Calculated properties

At the HISS + transition-state theory with r²SCAN prefactors level, O-site vacancy in amorphous quaternary In–Ga–Zn–O, In:Ga:Zn = 3:2:1 (remark: a learned potential made the glass; not checked against measurements) shows a SD over samples of the activation energy for defect diffusion (charge +2, 100–400 °C) of 0.26 eV.